First-principles data

Q: What does r2SCAN give for MnFe4CoSb4 [I-4]?
A: The formation energy is 0.10 eV per atom.

Task: estimate the r2SCAN result for calcium silicon nitride [P2$_{1}$2$_{1}$2$_{1}$, No. 19].
Answer: shear modulus 88 GPa and Young's modulus 218 GPa

Task: estimate the r2SCAN result for CuAu$_{3}$ [I$\bar{4}$3m, No. 217].
Answer: bulk modulus 152 GPa

Q: What does derived from HSE06, and from the study of self-trapping (r2SCAN+rVV10, with the carrier's self-interaction removed), with any spin-orbit correction give for vanadium pentafluoride [R3c, No. 161]?
A: The calculated band gap, with any spin-orbit shift, less the depth of the self-trapped electron's level is 2.46 eV.

Task: estimate the r2SCAN result for FePt2Cd [I4/mmm].
Answer: formation energy -0.30 eV per atom

Task: estimate the HSE06 result for CsSc$_{3}$Nb$_{2}$W$_{2}$O$_{16}$ [P2/c, No. 13].
Answer: formation energy -2.85 eV per atom

Task: estimate the r2SCAN result for a (051) slab of NiPt$_{2}$Si$_{6}$ [Immm, No. 71] (spin-paired calculation).
Answer: surface energy 0.93 J/m²

Q: What does r2SCAN+rVV10 give for Sc$_{6}$Sb$_{2}$N$_{5}$ [P6$_{3}$/mmc, No. 194]?
A: The volume is 14.9 Å³ per atom.